Compound; Method; Remark; Reaction energy E_rxn, non-interacting separate adsorbates [eV]
reaction Mo((CH3)3CN)2Cl2* + Zn* → Mo((CH3)3CN)2Cl* + ZnCl* on Mo(110); optB88-vdW//rev-vdW-DF2; this method puts whole depositions too far uphill; 0.50